Computed values

r2SCAN+rVV10 run on (100)-oriented 180° domain boundary in polar orthorhombic Hf0.5Zr0.5O2, space group Pca2_1, with the tetragonal pattern kept and the polar layers shifted by half a cell, cations ordered in planes that alternate along a (remark: not checked against measurements; the functionals may have ended in unlike forms of the wall) finished: domain-wall energy = 435.5 mJ/m²
r2SCAN+rVV10 run on 180° domain wall on the (10-10) plane in wurtzite Al0.667Ca0.167Hf0.167N, the zigzag inversion boundary IDB*, one random arrangement of 216 sites (remark: not checked against measurements) finished: domain-wall energy = 141 mJ/m², average activation energy per unit wall area for moving a flat domain wall by one step = 379 mJ/m²
DFT-PBEsol run on (100)-oriented 180° domain boundary in polar orthorhombic HfO2, space group Pca2_1, with the tetragonal pattern kept and the polar layers shifted by half a cell, strained across the polar axis by 0% along a and -1.5% along b (remark: not checked against measurements; the functionals may have ended in unlike forms of the wall) finished: domain-wall energy = 482.8 mJ/m²
PBEsol on r2SCAN+rVV10 geometries run on (010)-oriented 180° domain boundary in polar orthorhombic Hf0.875Zr0.125O2, space group Pca2_1, with the tetragonal pattern reversed and the polar layers in register, which is locally Pbca, one random arrangement of 168 sites (remark: not checked against measurements) finished: domain-wall energy = -31 mJ/m², mean barrier for the wall to move one step, held flat, with oxygen staying in its cation tetrahedron = 577 mJ/m²